Computed values

* GeS, sheet, +1.5% biaxial strain in its plane: PBE (remark: doubtful: it relaxed to a cell whose proportions differ from the given one's by over 8%) electron affinity 3.3 eV
* MnBi2Te4, sheet: HSE06 electron affinity 3.8 eV
* BiAsS3, sheet: LDA electron affinity 5.5 eV
* Zr2S3Se, sheet: r²SCAN (remark: doubtful) electron affinity 5.2 eV
* CaMg2Br6, sheet: PW91 electron affinity 2.7 eV
* ZrPtSe4, sheet: BLYP electron affinity 4.7 eV
* MoSe2, sheet, -1% biaxial strain in its plane: PBEsol electron affinity 3.7 eV
* WSeTe, sheet: r²SCAN (remark: doubtful) electron affinity 3.1 eV
* WSSe, sheet, in-plane ε_xx = ε_yy = -0.75%: HSE06 (remark: doubtful) electron affinity 3.8 eV
* GeSnS4, sheet: PBE electron affinity 5.5 eV
* HfTiS4, sheet, in the unit cell of HfTiSe4: HSE06 electron affinity 5.3 eV
* W2S3Se, sheet, in the unit cell of Ti2S3Se: PBE (remark: doubtful) electron affinity 4.1 eV
* BiSbTe3, sheet, in-plane ε_xx = ε_yy = +1.5%: PBEsol electron affinity 4.6 eV
* BiSbSe3, sheet: PBEsol electron affinity 5.0 eV
* Sn2SSe3, sheet: PBEsol electron affinity 5.3 eV
* tin(IV) sulfide, sheet, in-plane ε_xx = ε_yy = +3%: rSCAN electron affinity 5.4 eV
* VOBr, sheet, +4% biaxial strain in its plane: optB86b-vdW+U electron affinity 6.2 eV
* GeBi2STe3, sheet, +3% in-plane uniaxial strain perpendicular to the shortest lattice vector: HSE06 (remark: doubtful: the run may have ended in a false, metastable or unconverged electronic or spin state) electron affinity 5.3 eV
* In3Ga3Se4Te2, sheet: PBE electron affinity 4.3 eV
* Ti2Cl3Br3, sheet: HSE06 (remark: doubtful) electron affinity 4.4 eV
* Cr2F3Cl3, sheet, ε_yy = +2.4%, other strain components zero, y in-plane and ⊥ shortest lattice vector: PBE (remark: doubtful) electron affinity 4.7 eV
* MoSeTe, sheet: HSE06 (remark: doubtful) electron affinity 3.4 eV
* CdCl2, sheet: PBEsol electron affinity 3.9 eV
* rubidium fluoride, sheet, in the unit cell of CsF: WC electron affinity 0.8 eV
* In3GaSe3S, sheet, in-plane ε_xx = ε_yy = +1.2%: PBEsol (remark: doubtful) electron affinity 4.6 eV
* MgCdCl4, sheet: vdW-DF electron affinity 3.8 eV
* VFeI6, sheet: PBEsol (remark: doubtful) electron affinity 5.0 eV
* zirconium(IV) sulfide, sheet, uniaxial Δa/a_0 = -1.5%, with a the shortest lattice vector: WC electron affinity 5.4 eV
* boron nitride, sheet: PBEsol electron affinity 1.2 eV
* Ge2TeSe, sheet, +2% uniaxial strain along a shortest lattice vector: LDA electron affinity 4.0 eV
* stannous oxide, sheet, uniaxially strained by +1% along a shortest lattice vector, transverse dimensions unchanged: r²SCAN electron affinity 2.3 eV
* NiO8Cl2, sheet, in-plane ε_xx = ε_yy = +0.5%: RPBE+U electron affinity 4.5 eV